| crystal | space group | method | theoretical difference between the direct and fundamental band gaps (GLLB-SC) [eV] |
|---|---|---|---|
| monoclinic HfO$_2$ | No. 14 | GLLB-SC | 0.06 |
| Ag$_2$CdSiTe$_4$ | No. 121 | GLLB-SC | 0.00 |
| SrCrO$_4$ | No. 14 | GLLB-SC | 0.02 |
| Mg$_2$Ga$_2$Te$_2$S$_3$ | No. 164 | GLLB-SC | 0.79 |